With r2SCAN+rVV10, we obtain for TiPd (P4/mmm, No. 123) an enthalpy of formation of -0.54 eV/atom.

Calculations on a (11-20)-oriented surface of MgAcReO6 (P312, No. 149) (10.5 Å thin film) with r2SCAN yield a specific surface energy of 1.03 J/m².

Calculations on a neutral molybdenum-on-tantalum antisite in TaMoCo4Pt2 (Amm2, No. 38) (pure-element reservoirs, 32-atom supercell) with BEEF-vdW (remark: doubtful: it includes the strain energy of another functional's geometry) yield a formation enthalpy of 1.11 eV.

With vdW-DF-cx, we obtain for Sb4STe5 (Pm) (remark: doubtful: it includes the strain energy of another functional's geometry) an enthalpy of formation of -0.14 eV/atom.

Calculations on a (001)-oriented film of HfTaSi (about 7 Å thick, orientation given in the ordered crystal's axes, with titanium in place of the outermost hafnium) with PBEsol yield a vacuum work function of 3.88 eV.

Calculations on substitutional calcium on the yttrium site in tetragonal yttrium disilicide (substituted fraction x = 1/10) with r2SCAN yield a lattice parameter along the a axis of 4.012 Å, a lattice constant c of 14.35 Å, a mean dopant-site bond length (CN = 12) of 3.103 Å and a volumetric strain based on volume per atom of 0.672 %.

Calculations on substitutional tin on the gallium site (8-fold site) in Ti4VGa3 (I4/mmm, No. 139) (substituted fraction x = 1/12) with r2SCAN yield a substitutional energy of 0.52 eV.

With HSE06, we obtain for Ba2MgAs2 (Ibam, No. 72) a calculated widest band gap in the vicinity of the Fermi level of 1.305 eV and a calculated electronic gap between occupied and empty levels of 1.305 eV.

Calculations on TiNb2Mn3 (P4/mmm, No. 123) with r2SCAN (remark: doubtful) yield a maximum local spin moment of 0.377 Bohr magnetons.

With PET-OMat-S (machine-learned potential), we obtain for Fe5Pt2PdNi2 (Pmmm, No. 47) a Voigt–Reuss–Hill shear modulus of 94.60 GPa, an E_Hill of 236.2 GPa, a ν (Hill average) of 0.248, an aggregate compressional wave velocity VP of 4.887 km s⁻¹, a shear sound speed (polycrystalline) of 2.829 km s⁻¹ and a ΘD (elastic) of 402.3 K.

Calculations on a (1 0 1)-oriented surface of Ba2CaCu2ZnO6 (P4/mmm, No. 123) (11.0 Å thin film) with EV93 yield a calculated bandgap of 0.00 eV.

With r2SCAN+rVV10, we obtain for the (110) surface of CrIr5 (P4/mmm) (7.6 Å film) a calculated bandgap of 0.00 eV.

Calculations on Pb3Sn2Se2Te3 (C2/m, No. 12) with LDA (remark: doubtful: it includes the strain energy of another functional's geometry) yield an enthalpy of formation of -0.42 eV/atom.

Calculations on a (1 0 0)-oriented surface of MgSnFeF6 (C2, No. 5) (5.3 Å thin film) with HSE06 yield an E_vac − E_VBM of 6.03 eV.

Calculations on a neutral Fe-on-Ga antisite in Fe2NiGa (F-43m) (32-atom cell) with PBEsol yield a DOS near EF (about ±0.4 eV) of 0.726 states/eV per atom, a spin polarization near EF of -29.81 %, a total spin magnetic moment of the cell of 42.14 Bohr magnetons and a maximum local spin moment of 2.750 Bohr magnetons.

With HSE06, we obtain for a (1 1 0)-oriented surface of Y4AgZn (P4/mmm, No. 123) (10.0 Å thin film) a vacuum work function of 3.00 eV.

Calculations on a (10-10)-oriented surface of Hf5In (P-62m, No. 189) (9.4 Å thin film) with r2SCAN+D3(BJ) (remark: doubtful: it includes the strain energy of another functional's geometry) yield a specific surface energy of 2.49 J/m².

Calculations on substitutional germanium on the gallium site (site 2 of 2) in Ga2AlB2P5 (Cm, No. 8) (substituted fraction x = 1/10) with r2SCAN yield a substitutional energy of 1.79 eV.

With LDA, we obtain for a (0 1 0)-oriented surface of ScZnSn (Pnma, No. 62) (8.6 Å thin film) (remark: doubtful: it includes the strain energy of another functional's geometry) a specific surface energy of 1.49 J/m².

Calculations on NbCrP (P31m, No. 157) with HSE06 (remark: doubtful: a missing or small moment may come from starting with too little spin, or none) yield a maximum local spin moment of 0.013 Bohr magnetons.

Calculations on the (100) surface of WCrB (Immm) (7.6 Å film) with PBEsol yield a DOS near EF (about ±0.2 eV) of 0.763 states/eV per atom.

With SCAN, we obtain for a neutral Al vacancy (next to 12 Al, 1 Fe and 1 La) in LaFeAl11 (P-1) (26-atom cell, from the pure elements) (remark: doubtful: it includes the strain energy of another functional's geometry) a formation enthalpy of 1.07 eV.

Calculations on FrRbK2Br4 (P2/m, No. 10) with PBEsol yield a B0 of 14 GPa.

Calculations on CaRhBi2 (P4/nmm, No. 129) with PBEsol yield a volume per atom of 24.6 Å^3/atom.